Crystal	Method	Result
Ge hopping along Si⁴⁺-S(for O)-Si⁴⁺ in amorphous SiO2, model A (across 9: Si-O-Si 128°) at -3.9% strain	HSE06 (VASP, on a learned potential's structure, spin orbit: False)	total-energy change for the migration step 0.210 eV
Si$_{0.5}$Ge$_{0.5}$/amorphous Ti$_{0.50}$(Si,Ge)0.50 interface (sample 1) with As in place of Si at site 1 of layer 3 (neighboring atoms: 2 Ge and 2 Si)	r2SCAN (VASP, unrelaxed)	segregation energy with respect to a bulk site -0.36 eV; change in n-type Schottky barrier height -0.573 eV
S-on-Ge substitutional defect in the amorphous Ti$_{0.62}$(Si,Ge)0.38 overlayer on Si$_{0.5}$Ge$_{0.5}$ (contact sample 4, site 6, neighbouring atoms: 7 Ti and 2 Si)	r2SCAN (our DFT code, on VASP's structure)	segregation energy with respect to a bulk site -2.72 eV; change in n-type Schottky barrier height -0.007 eV
Σ19(116) molybdenum grain boundary containing an interstitial carbon impurity at site 1	r2SCAN (CP2K, on a learned potential's structure, mesh ang: 28, transmission mesh ang: 130)	RA 0.846 fΩ m²
Si migration via O-Si⁴⁺-O at the Si(110)/SiO$_{2}$ interface under +3.2% strain (model C, around site 1, Si-O-Si angles 123° and 144°)	hybrid DFT (HSE06)	form. energy w.r.t. the atom in c-Si 3.39 eV; total-energy change for the migration step -0.890 eV; migration barrier E$_{m}$ 0.15 eV
B for Ge in plane 1 (site 1, with 1 Ti and 4 Ge as neighbours) at a contact of amorphous Ti0.50Ge0.50 on Ge, sample 1	DFT (r2SCAN)	added volume ΔV from the dopant -16.1 Å³; energy change remaining after removal of the dopant 5e-05 eV; unrecovered volume change after removing the dopant (magnitude) 0.26 Å³
oxygen on a monolayer of Ni on Cu on Ni(111) at +2% strain	the mean of r2SCAN and BEEF-vdW	adsorption energy of atomic oxygen at 1/4 monolayer coverage -2.69 eV; ΔE for exchanging the top two layers in the presence of oxygen 0.39 eV/atom
B hopping along Si⁰-Si²⁺-O at a Si(001)/SiO2 interface, model B (entry 29: Si-Si 2.36 Å, Si-O-Si 143°) at -1.2% strain	HSE06 (VASP, on relaxed structures, arrangements: 3)	form. energy w.r.t. the atom in c-Si 2.06 eV
a Σ7(123) grain boundary in Mo with S in hole 1	r2SCAN (CP2K, on a learned potential's structure, f shell: True, mesh ang: 28, transmission mesh ang: 130)	RA 0.966 fΩ m²
Al impurity occupying Si site 5 in the amorphous Ti$_{0.62}$Si$_{0.38}$ contact film on Si (sample 1, neighbouring atoms: 6 Ti and 2 Si)	DFT (r2SCAN)	added volume ΔV from the dopant 7.44 Å³; energy change remaining after removal of the dopant 0.00022 eV; unrecovered volume change after removing the dopant (magnitude) 0.079 Å³
oxygen on a monolayer of Co on Co on Cu(111)	the mean of r2SCAN and BEEF-vdW	adsorption energy of atomic oxygen at 1/4 monolayer coverage -2.64 eV; ΔE for exchanging the top two layers in the presence of oxygen 0.00 eV/atom
single F hop via Si⁰-Si²⁺-O (q = -1, Si(001)/SiO$_{2}$ interface, model A, entry no. 22, r(Si-Si) = 2.38 Å, θ(Si-O-Si) = 139°)	PET-MAD (a learned potential)	total-energy change for the migration step 0.07 eV; migration barrier E$_{m}$ 0.92 eV
a (10-12) grain boundary in Ru with its roomy atom taken out	r2SCAN (our DFT code, on a learned potential's structure, mesh ang: 32)	mean segregation energy ΔE$_{seg}$ per point defect -0.42 eV
Ru (10$\bar{1}$4) grain boundary (structure 2) with C at interstitial site 3	DFT (r2SCAN)	mean segregation energy ΔE$_{seg}$ per point defect -1.26 eV; grain boundary excess volume 0.435 Å
O$_{2}$ on Os(0001) with 1/4 ML O*	r2SCAN (VASP)	ΔE‡(O$_{2}$ dissociation) 0.00 eV; dissociative adsorption energy of O$_{2}$ -4.00 eV; initial work function before O$_{2}$ adsorbs 5.22 eV
CO release from (H$_{3}$C)$_{3}$Si-OCF	OrbMol (a learned potential, on PBE0 structures)	energy change of the reaction -2.134 eV